Simulation summary

Cl-terminated Si0.5Ge0.5(100)-(2×1) surface with one Cl per dimer atom, etch step (*Si)SiCl3 + Cl(g) → *Si• + SiCl4(g) (Cl• breaking the last Si-Si back bond; once the site has reacted with 2 Cl2), at a site where one Si atom starts bonded to Cl at 2.05, Cl at 2.06, Cl at 2.06, Si at 2.46 Å, 1.22 nm² cell by transition-state theory on rev-vdW-DF2//r²SCAN+rVV10 (remark: r2SCAN+rVV10 missed its lab check on barriers; includes the strain of a crowded layer; one random arrangement of the alloy; semilocal DFT tends to lower or remove radicals' barriers) → log10 of the rate constant (s⁻¹) from the adsorbed state at 25 °C 7.2, log10 of the rate constant (s⁻¹) from the adsorbed state at 250 °C 9.4, log10 of the rate constant (s⁻¹) from the adsorbed state at 600 °C 10.6